| Crystal | Space group | Case | Functional | Result |
|---|---|---|---|---|
| SrCaAl2O6 | P4/mmm | at 9 GPa | GGA-PBE | lattice constant a 5.277 Å; lattice constant c 3.724 Å; density 4.446 g/cm³; mean distance to the nearest neighbour 2.017 Å; shortest distance from Ca to its first shell of neighbours 2.616 Å; longest distance from Ca to its first shell of neighbours 2.639 Å |
| Sn4S5Te3 | Cm | - | GGA-PBEsol | volume 26 Å³/atom |
| Be1 Cd1 S1 Se1 | #25 | - | r²SCAN | mean electron mass 0.21 m_e |
| Fe2 Ni6 Pd3 Pt1 | #25 | - | MACE-MPA-0 (machine-learned potential) | energy of formation 0.0 eV/atom |